Q: What does DFT (PBEsol) give for a silicon-on-nickel antisite defect (Si_Ni) in B31 nickel monosilicide (remark: not checked against measurements)?
A: The algebraically smallest eigenvalue of P_ij, the elastic dipole tensor (positive if the crystal expands) is 3.7 eV, the second-largest principal component of the elastic dipole tensor (positive if the defect expands the lattice) is 6.5 eV and the maximum eigenvalue of the elastic dipole tensor P_ij (positive = expansive) is 10.5 eV.